DFT results

BaCdAsF (P4/nmm), +1.5% uniaxial strain along [001], other dimensions held | HSE06 hybrid DFT | calculated smallest direct gap: 1.733 eV | hole mass (harmonic mean over directions): 0.415 m_e
MgCu2TiSe4 (I-4), on the lattice of MgCu2TiS4 | HSE06 hybrid DFT | calculated smallest direct gap: 2.307 eV
C18H10Cl2 (P-1), at 6 GPa | r²SCAN+rVV10 | calculated smallest direct gap: 0.919 eV
CB4Cl6O (R3m), at 0.5 GPa | DD-r²SCANH | calculated smallest direct gap: 7.444 eV